First-principles data

When rhombohedral IrLa<sub>2</sub> in R-3m is calculated with DFT-r2SCAN, the crystallographic density D<sub>x</sub> is 7.91 g/cc, the E<sub>coh</sub> is 5.68 eV/atom and the DOS(E<sub>F</sub>) is 0.931 per eV per atom.
We ran r2SCAN+rVV10 on orthorhombic HfRaS<sub>3</sub> in Pnma and found that its heat of formation is -2.13 eV/atom.
When triclinic Ga<sub>2</sub>Ni<sub>7</sub>O<sub>10</sub> in P-1 is calculated with DFT-HSE06, the net spin moment is 0.11 μ_B/atom.
When tetragonal SbVW in P4/nmm is calculated with DFT-r2SCAN, the heat of formation is -0.05 eV/atom.